First-principles data

r²SCAN predicts that the (11-20) surface of Hf3NbC2Si2 (space group P3m1) (4.8 Å film) has a surface energy of 2.3 J/m^2. r²SCAN+SOC predicts that the (100) surface of CsCuS (space group Cmcm) (5.3 Å film) (remark: doubtful: it includes the strain energy of another functional's geometry) has a surface energy of 0.2 J/m^2. HISS gives the (001) surface of V2WSi6 (space group C222) (19.1 Å film) (remark: doubtful: it includes the strain energy of another functional's geometry) a surface energy of 2.5 J/m^2. WC predicts that the (10-10) face of SnAgY (space group #186) (4.0 Å thick layer) (remark: doubtful: it includes the strain energy of another functional's geometry) has a surface energy of 1.4 J/m^2. GGA-PBEsol predicts that the (110) face of ordered CoGa0.8Al0.2 (space group #123) (8.0 Å thick layer) has a surface energy of 1.9 J/m^2. r²SCAN gives the (100) face of ordered Cd0.8Hg0.2S0.8Se0.2 (space group #44) (8.3 Å thick layer) a surface energy of 0.4 J/m^2. HSE gives the (110) face of CuAgScY (space group #99) (9.5 Å thick layer) (remark: doubtful: it includes the strain energy of another functional's geometry) a surface energy of 1.1 J/m^2. PBEsol+SOC gives the (110) face of L21 InCu2Gd (4.6 Å thick layer) a surface energy of 1.2 J/m^2. DFT-LDA gives the (110) face of Ni3La2Si2 (space group #12) (10.4 Å thick layer) (remark: doubtful: it includes the strain energy of another functional's geometry) a surface energy of 1.6 J/m^2. HSEsol gives the (101) face of Al5Sc4Mg (space group #123) (6.2 Å thick layer) (remark: doubtful: it includes the strain energy of another functional's geometry) a surface energy of 1.5 J/m^2. r²SCAN+rVV10 gives the (10-10) face of Co4WTa (space group #186) (8.1 Å thick layer) a surface energy of 3.5 J/m^2. HSE predicts that the (001) face of PdRa2O3 (space group #71) (13.5 Å thick layer) has a surface energy of 0.4 J/m^2. GGA-PBEsol gives the (100) face of RhV7 (space group #139) (4.2 Å thick layer) a surface energy of 2.9 J/m^2. HSE predicts that the (11-20) face of Pd2ScMg2 (space group #164) (9.0 Å thick layer) (remark: doubtful: it includes the strain energy of another functional's geometry) has a surface energy of 1.1 J/m^2. GGA-PBEsol predicts that the (001) face of CuAg6Au5 (space group #71) (18.1 Å thick layer) has a surface energy of 1.1 J/m^2. r²SCAN gives the (010) face of Au3InSbBi (space group #11) (4.1 Å thick layer) (remark: doubtful: it includes the strain energy of another functional's geometry) a surface energy of 0.4 J/m^2.